Simulation summary

rhombohedral Sr₂PdZn (#160) was studied in r2SCAN+rVV10+SOC (remark: doubtful), where its average vF equals 5.298 10⁵ m/s.
Within HSE06, rhombohedral LaCu (#166) (lattice parameters set to SrCu values) (remark: doubtful) is found to have an average vF of 2.886 10⁵ m/s.
tetragonal CaPtZn₂ (#123) was studied in r2SCAN (remark: doubtful), where its average vF equals 8.031 10⁵ m/s.
Within HSE06, orthorhombic MgAl (#63) (remark: doubtful) is found to have an average vF of 10.77 10⁵ m/s.
Within HSE06, LaScNiCu (Amm2) (on the lattice of LaYNiCu) (remark: doubtful) is found to have an average vF of 3.799 10⁵ m/s.
Within r2SCAN, PtAg3 (Pm-3m) (+3% uniaxial strain along [111]) (remark: doubtful) is found to have an average vF of 10.05 10⁵ m/s.
Within WC, tetragonal CaLa₂Zn (#123) (remark: doubtful) is found to have an average vF of 2.469 10⁵ m/s.
tetragonal Sr₂AgZn (#123) was studied in r2SCAN (remark: doubtful), where its average vF equals 4.459 10⁵ m/s.
Within SG4, tetragonal Sr₂AgMg (#123) (lattice parameters set to Sr₂AgZn values) (remark: doubtful) is found to have an average vF of 4.276 10⁵ m/s.
orthorhombic MgZr₃ (#25) was studied in r2SCAN, where its average vF equals 1.982 10⁵ m/s, its free-carrier plasma energy averaged over all directions equals 2.432 eV and its ρ0λ averaged over transport directions equals 21.50 10⁻¹⁶ Ω m².
Within PBEsol, tetragonal Pd₂InSn (#123) (lattice parameters set to Pd₂InAl values) (remark: doubtful) is found to have an average vF of 8.021 10⁵ m/s and an intraband plasma frequency ωp (E ∥ c) of 6.896 eV.
Within HSE06, V2CuSi (P4/mmm) (on the lattice of V2CuAl) (remark: doubtful) is found to have an average vF of 5.281 10⁵ m/s.